First-principles data

Formula; Symmetry; System; Method; avg. 1NN radial relaxation around the defect (+ outward, − inward) [Å]; Maximum host-atom displacement [Å]
YRhPt; Imma; neutral antisite yttrium on the platinum sublattice (Y(Pt)), 36-atom cell; r2SCAN meta-GGA; -0.002; 0.164